Simulation summary

Task: estimate the r2SCAN-D4//ωB97X-D3(BJ) result for the gas-phase ion-pair formation e⁻ + AsH2(NH2) → AsH(NH2)⁺ + H⁻ + e⁻ (remark: not checked against measurements).
Answer: thermodynamic threshold energy at 0 K 9.62 eV

Q: What does HSE06 give for a Mn(Si) center in diamond cubic Si (charge 0, spin 3/2, about C3v symmetry, nucleus: Si with 4 Si at 2.35 to 2.37 Å, 3.84 Å from the atom with the most spin, mean of 6 alike) (remark: may be spin-contaminated; the isotropic part lacks core polarization)?
A: The ²⁹Si principal hyperfine coupling constant (smallest in magnitude) is -2.04 MHz, the middle principal silicon-29 HFC value by magnitude is -3.41 MHz and the ²⁹Si A-tensor eigenvalue of greatest magnitude is -3.82 MHz.

Q: What does HSE06 (relaxed in HSE06) give for O_i in amorphous In₂O₃ (at a site where it rests at charge 0 as a peroxide ion, with O bonded to In at 2.24 Å, In at 2.37 Å, In at 2.47 Å, and O bonded to In at 2.28 Å, In at 2.29 Å, In at 2.31 Å) (remark: a learned potential made the glass; not checked against measurements, and a related check on crystals missed; the RPA puts such levels lower in energy; one site in one model)?
A: The transition level ε(-2/0) measured down from the CBM is 0.44 eV.

Task: estimate the r2SCAN+rVV10 result for a 6-atom Cu cluster on bare Ti-terminated TiN(111) (lowest form found, unreacted with the surface) (remark: this method missed its lab check; a larger cell may hold a lower, longer shape; the slab's magnetism may be an artefact).
Answer: −E_form per atom of the adsorbed cluster, relative to isolated adatoms (positive = stable) 0.30 eV, formation energy per metal atom (reference: bulk metal) 0.02 eV, Eb/n relative to isolated gas-phase atoms (positive = bound) 4.12 eV, fragmentation energy, N → 4 + 2 atoms, both fragments adsorbed 0.48 eV and fragmentation energy, N → 3 + 3 atoms, both fragments adsorbed 0.37 eV

Q: What does optB88-vdW//r2SCAN+rVV10 give for the reaction [C4H9S]* + HfCl4 → Cl* + [C4H9S]HfCl3 at a full inhibitor layer of butanethiol (bound by BuSH → C4H9S* + ½ H2; 5.4 per nm²), less one molecule per cell, on pristine Pt(111) (1.67 nm² cell) (remark: not checked against measurements)?
A: The energy of the separated products relative to the separated reactants is 0.89 eV.

Task: estimate the r2SCAN+rVV10 with PBEsol's Born charges and ε∞ result for rutile-structured TiO₂ with Ti-site Ge substitution (2 in 8 f.u.) (one quasi-random cell, stress-free, space group Cm, the ideal rutile cell's axes a ≤ b, single domain at 0 K and fixed strain) (remark: this method missed its lab check; a very soft mode makes the permittivity uncertain along one axis; functionals disagree on whether it's polar; undoped rutile TiO2 comes out much too soft).
Answer: smallest principal value of the zero-frequency dielectric tensor 68.3, principal static dielectric constant ε2 (ε1 ≤ ε2 ≤ ε3) 248 and static dielectric constant κ along the highest-permittivity principal axis 317

Q: What does r2SCAN+rVV10 give for NH2 adsorbed on hydroxylated monoclinic HfO2(-111), with 2.3 terminal OH, 2.3 bridging OH and 2.3 H2O per nm² (coverage 0.76 per nm², intact)?
A: The shortest interfacial N-Hf bond, adsorbate N to substrate Hf is 2.28 Å and the largest change in N-H bond length on adsorption is -0.008 Å.

Task: estimate the transition-state theory on rev-vdW-DF2//r2SCAN+rVV10 result for the reaction O-[C6H15Si]* + MoO2Cl2 → O-MoOCl2(O[C6H15Si])* at a full inhibitor layer of butyl(dimethylamino)dimethylsilane (bound by SiMe2(nBu)(NMe2) + H* → SiC6H15* + C2H7N; 2.1 per nm²) on amorphous SiO₂ with 4.1 OH/nm² (1.45 nm² cell, gas at 10 Pa) (remark: not checked against measurements; one patch of a glass that a learned potential made; the product can fall back, so it assumes a further step that takes 1 s; the slab has a lower form; with estimated vibrations).
Answer: log10 of the site-normalized net reaction rate in s⁻¹ at 250 °C, with competing channels neglected -14.9, log10 of the site-normalized net reaction rate in s⁻¹ at 400 °C, with competing channels neglected -11.7 and log10 of the site-normalized net reaction rate in s⁻¹ at 550 °C, with competing channels neglected -11.1

Task: estimate the HSE06 on r2SCAN+rVV10 geometries result for the (21-30)-oriented 180° domain wall in LiI with the wurtzite structure (an IDB* with a kink every 2½ cells, whose step moves those kinks, at -3% biaxial strain across the polar axis) (remark: not checked against measurements; small changes of the gap are unreliable).
Answer: theoretical electronic band gap (of a single domain, on the supercell's k-mesh) 5.4 eV, theoretical electronic band gap (with the walls, on the supercell's k-mesh) 5.4 eV, valence band maximum relative to that of a single domain 0.01 eV and conduction band offset relative to a single domain 0.01 eV

Task: estimate the ωB97M-V//ωB97X-D3(BJ) result for the gas-phase dissociative ionization e⁻ + ZrCpF → ZrCp + F⁺ + 2 e⁻ (remark: not checked against measurements; a ground state's spin is unsure).
Answer: thermodynamic threshold energy at 0 K 24.36 eV

Q: What does HSE06 on r2SCAN geometries give for a Zn atom (bonded to 4 O; to 5 O without the defect; 2.50 Å from the defect) at an O vacancy (charge +2; the missing O was bonded to 2 In and 2 Zn; nearest metals In at 2.4 Å, Zn at 2.5 Å, Zn at 2.5 Å, In at 2.7 Å and Zn at 3.0 Å) in amorphous oxide with a metal composition of In:Ga:Zn = 5:1:3 (remark: such values missed their lab check; a learned potential made the glass)?
A: The ⁶⁷Zn quadrupole coupling constant (C_Q) is 37.8 MHz.

Q: What does r2SCAN give for 2:1:2 amorphous In-Ga-Zn oxide (In:Ga:Zn atomic ratio) (remark: a learned potential made the glass)?
A: The P(CN = 4) for In is 7 %, the P(CN = 5) for In is 46 %, the P(CN = 6) for In is 46 % and the P(CN = 7) for In is 1 %.

Task: estimate the CCSD(T)//ωB97X-D3(BJ) result for the gas-phase dissociative electron attachment e⁻ + Ni(CO)(CNMe) → Ni(CO)⁻ + CNMe (CNMe: methyl isocyanide) (remark: not checked against measurements; some of this molecule's thresholds have a large triples correction).
Answer: thermodynamic threshold energy at 0 K 1.45 eV

Task: estimate the ωB97M-V/SMD//B3LYP-D4 result for the aqueous cleavage of the Si-O bond of C8H24O4Si4 (SMILES C[Si]1(C)O[Si](C)(C)O[Si:1](C)(C)[O:2][Si](C)(C)O1, between its mapped atoms) by acid hydrolysis with H3O⁺ (3 further explicit waters, etchant at 1 mol/L, associative path) (remark: this method missed its lab check; probably too high, as the hydronium must stay beside the bond).
Answer: Gibbs free energy barrier at 25 °C (largest rise from the reactants or any preceding minimum) 95.4 kJ mol⁻¹, log10 of the per-bond transition state theory rate in s⁻¹ at 25 °C in 1 M etchant -3.9 and log_10 of the second-order transition-state theory rate constant per bond in M⁻¹ s⁻¹ (25 °C, dilute limit) -3.9

Task: estimate the r2SCAN result for an O atom (bonded to 4 Zn; 3.08 Å from the defect) at an O vacancy holding one H (charge +1; as H on metal; the missing O was bonded to 4 Zn; nearest metals Zn at 1.8 Å, Zn at 1.9 Å, Zn at 1.9 Å, Zn at 2.7 Å and Ga at 3.8 Å) in amorphous Ga-Zn oxide (Ga:Zn = 1:5) (remark: such values missed their lab check; a learned potential made the glass; the sign means little, as η is near 1).
Answer: ¹⁷O QCC (C_Q) -1.78 MHz and η (EFG) 1

Q: What does ωB97X-D3(BJ) give for gaseous Cu(acac)(C2H4)⁺ (doublet, cation of: (acetylacetonato)(ethylene)copper)?
A: The ZPE is 4.498 eV.

Q: What does rev-vdW-DF2 give for a single Ru adatom on bare InP(110) (remark: the same calculation in r2SCAN+rVV10 missed its lab check on barriers; the adatom is metastable, as it's lower once it enters or rearranges the surface; it may sink or react before it hops; it lies within the top layers, so is no ordinary adatom)?
A: The Ea for hopping along the fast-diffusion direction is 0.627 eV and the surface migration energy by the hopping mechanism, second easiest direction is 1.732 eV.

Q: What does r2SCAN give for Li interstitial at the (111) intrinsic stacking fault in GaN in F-43m (charge +1)?
A: The lithium Bader net charge at the most energetically favourable site within the fault is 0.85 e, the shortest interatomic distance from Li at its lowest-energy position in the fault is 1.939 Å, the Bader charge of Li far from the fault is 0.84 e and the distance between Li and its closest neighboring atom, far from the fault is 1.912 Å.

Q: What does r2SCAN-D4//ωB97X-D3(BJ) give for the gas-phase dissociative electron attachment e⁻ + AuBr2 → AuBr + Br⁻ (remark: not checked against measurements; includes a large, rough spin-orbit shift)?
A: The thermodynamic threshold energy at 0 K is -0.64 eV.

Q: What does r2SCAN on HSE06 geometries give for the (Cl(O) + Vac(O)) complex in baddeleyite (O₂Zr) (charge -2, spin 1/2, on the O site with 4 Zr at a mean 2.21 Å and the O site with 3 Zr at a mean 2.09 Å, about C1 symmetry, nucleus: Zr with 6 O at 2.10 to 2.30 Å, with the most spin) (remark: hardly checked against measurements for such a metal; the orbital term is left out, and may be large; the isotropic part lacks core polarization; in a test radical the isotropic part was over 25% off the all-electron value)?
A: The ⁹¹Zr anisotropic hyperfine coupling constant b (A∥ = a + 2b) is 5.59 MHz.

Task: estimate the LDA on PBEsol geometries result for randomly distributed substitutional Ni on Si sites in NiSi₂ in Fm-3m (12.1 per 100 lattice sites, or 18% of the Si sites).
Answer: density of states at the Fermi level 0.40 states/(eV atom)

Task: estimate the HSE06 result for host O atom near the interface of a-Al₂O₃ on a-InGaZnO₄ (0.6 Å into the amorphous Al2O3 from interface 1, total charge +1, reaction: O-H → H on another O, sought towards the channel's middle) (remark: one path at one site in one model; not checked against measurements).
Answer: activation barrier in the forward direction 0.53 eV, activation energy of the reverse reaction 1.66 eV and energy difference between final and initial states, E_f − Ei -1.13 eV

Task: estimate the r2SCAN result for Cl substituting for Si at the coherent interface of C54 TiSi2(001) with O-terminated α-quartz SiO2(0001) (one solute atom per 0.59 nm², matched at 1:1 surface cells, rotated by 0.1°, SiO2 strained by -2.9% and -3.4%, with a the shortest axis and c the longest) (remark: this method missed its lab check; an idealized interface, with no sites tried inside the SiO2; the fracture surfaces are metastable; the host has moments that may be an artifact; the conductor would break within itself first; the bare oxygen-rich face may have a lower form).
Answer: ΔW_sep per solute atom (Rice-Wang), solute on the TiSi₂ fracture surface, negative for embrittlement -1.78 eV and ΔW_sep (solute on the TiSi₂ fracture surface) -0.48 J m⁻²

Task: estimate the r2SCAN result for an O atom (bonded to 1 Ga and 2 Zn; 3.91 Å from the defect) at interstitial H (charge +1; as a hydroxyl; nearest metals Ga at 2.4 Å, Zn at 2.6 Å, Zn at 2.7 Å, Zn at 2.8 Å and Ga at 3.2 Å) in amorphous In-Ga-Zn oxide (In:Ga:Zn = 1:3:6) (remark: not checked against measurements; a learned potential made the glass; without the cell's charged background, about 0.2 eV higher per unit of positive charge; with the core hole its sign may differ).
Answer: initial-state O 1s core-level shift (CLS) from the mean O binding energy in the defect-free film -0.37 eV and change in the atom's initial-state O 1s binding energy on introducing the defect 0.07 eV

Q: What does PBEsol give for wz-AlN:Zn,Si with 8.33% Zn and 8.33% Si as percentages of all cation sites ((0001) film at -2% biaxial strain, one quasi-random Al40Zn4Si4N48 cell) (remark: not checked against measurements)?
A: The longitudinal wave velocity along the c axis at constant electric displacement is 10.79 km s⁻¹.

Q: What does r2SCAN+rVV10 give for single W atom on freestanding monolayer 1H-WS₂ with an O_S substitutional defect in the upper face (remark: this method missed its lab check)?
A: The relative energy of the permeation transition state (reference: isolated atom) is 0.49 eV, the energy relative to bulk W at the transition state for passing through is 8.84 eV and the energy of the penetration transition state referenced to the adatom on the pristine sheet is 1.91 eV.

Task: estimate the r2SCAN+rVV10 result for a surface Si atom (bonded to 4 Ni and Si, and to Si of the adsorbate; 0.1 Å above the adsorbate-free surface's top heavy atom; one of 2 alike) beside reacted SiI4 (split into I2Si (on Ni and Si) and 2 × I (on Ni and Si)) on pristine (010) facet of Pnma NiSi (smallest lattice constant b) (coverage 0.89 per nm²) (remark: the thin slab distorts; the surface is metastable, as it has a lower form; other products may be lower).
Answer: smallest bonded Si–Ni distance 2.24 Å, maximum Si–Ni bond length 2.39 Å, Si-Si bond distance 2.53 Å and length of the Si–Si bond to the adsorbate 2.33 Å

Q: What does ωB97M-V//ωB97X-D3(BJ) give for the gas-phase dissociation MoMeCl4⁺ (rearranged) → MoCl4⁺ + CH3 (remark: not checked against measurements)?
A: The reaction energy for dissociation at 0 K is 1.92 eV.

Q: What does B3LYP-D4/C-PCM give for the second transition state in the aqueous oxidation of the Ge-Ge bond of GeH(OH)2-GeH3 (a cluster model of germanium) by HO2⁻ (3 further explicit waters, etchant at 1 mol/L, multistep oxidation; at this point: Ge-O forms, Ge-Ge breaks, O-O breaks and H transfer)?
A: The Ge–Ge_LG distance (LG: leaving group) is 2.594 Å and the modulus of the imaginary frequency ωi is 491 cm^-1.

Q: What does ωB97M-V//ωB97X-D3(BJ) give for gaseous CF2ICF2 (remark: not checked against measurements)?
A: The adiabatic ionization energy (AIE) is 8.46 eV.

Task: estimate the PBEsol (partly with r2SCAN force constants) + T-matrix and Boltzmann transport result for Sb on Ga's site in ZnInGaO4 in R3m (ordered model, charge +2, no free-carrier scattering, 1e20 defects/cm³) (remark: the same calculation in r2SCAN missed its lab check on dopants that give free carriers; the defect's scattering is probably a little low; the real, disordered material conducts heat much less well).
Answer: lattice thermal conductivity perpendicular to the c axis at 300 K 22.1 W/m-K and lattice thermal conductivity along the c axis at 300 K 17.3 W/m-K

Task: estimate the r2SCAN + SOC result for Pt5CdAs in P4/mmm (r2SCAN structure).
Answer: vF (Fermi-surface average) 5.30 ×10⁵ m/s